According to r²SCAN, PdSb7Zr3 (Pnma) has a mean net atomic charge of Zr from Bader analysis of 1.46 e, a mean net atomic charge of Pd from Bader analysis of -0.57 e and a mean net atomic charge of Sb from Bader analysis of -0.54 e.
At the r²SCAN+rVV10 level, C20H18N4O4 (P-1) shows a mean net atomic charge of C from Bader analysis of 0.42 e, a mean net atomic charge of H from Bader analysis of 0.08 e, a mean net atomic charge of O from Bader analysis of -1.20 e and a mean net atomic charge of N from Bader analysis of -1.27 e.
At the r²SCAN+U+rVV10 level, C10H16CoO10 (P-1) shows a mean net atomic charge of Co from Bader analysis of 1.48 e, a mean net atomic charge of H from Bader analysis of 0.35 e, a mean net atomic charge of C from Bader analysis of 0.54 e and a mean net atomic charge of O from Bader analysis of -1.25 e.
According to r²SCAN, La3RuTl (P6_3/m) has a mean net atomic charge of La from Bader analysis of 1.07 e, a mean net atomic charge of Ru from Bader analysis of -1.43 e and a mean net atomic charge of Tl from Bader analysis of -1.78 e.
According to r²SCAN, Ge2La4Te (I-42d) has a mean net atomic charge of La from Bader analysis of 1.32 e, a mean net atomic charge of Ge from Bader analysis of -1.91 e and a mean net atomic charge of Te from Bader analysis of -1.44 e.
At the r²SCAN+rVV10 level, BiKSe2 (R-3m) shows a mean net atomic charge of K from Bader analysis of 0.79 e, a mean net atomic charge of Bi from Bader analysis of 1.20 e and a mean net atomic charge of Se from Bader analysis of -0.99 e.
At the r²SCAN level, S4Se4SiV4 (F-43m) shows a mean net atomic charge of V from Bader analysis of 1.42 e, a mean net atomic charge of Si from Bader analysis of 2.09 e, a mean net atomic charge of Se from Bader analysis of -1.02 e and a mean net atomic charge of S from Bader analysis of -0.93 e.
According to r²SCAN, Li2PPd3 (R-3m) has a mean net atomic charge of Li from Bader analysis of 0.88 e, a mean net atomic charge of Pd from Bader analysis of -0.48 e and a mean net atomic charge of P from Bader analysis of -0.31 e.
At the r²SCAN+rVV10 level, Cl4I2K2Ti (I4/mmm) shows a mean net atomic charge of K from Bader analysis of 0.88 e, a mean net atomic charge of Ti from Bader analysis of 2.00 e, a mean net atomic charge of I from Bader analysis of -0.56 e and a mean net atomic charge of Cl from Bader analysis of -0.66 e.
According to r²SCAN, AuScY2 (Imm2) has a mean net atomic charge of Au from Bader analysis of -2.50 e.
At the r²SCAN level, Ir2S6Ta9 (P-62m) shows a mean net atomic charge of Ir from Bader analysis of -2.16 e, a mean net atomic charge of Ta from Bader analysis of 1.28 e and a mean net atomic charge of S from Bader analysis of -1.20 e.
At the r²SCAN level, Au6ClInO8 (Fm-3m) shows a mean net atomic charge of Au from Bader analysis of 1.00 e, a mean net atomic charge of In from Bader analysis of 1.93 e, a mean net atomic charge of O from Bader analysis of -0.90 e and a mean net atomic charge of Cl from Bader analysis of -0.70 e.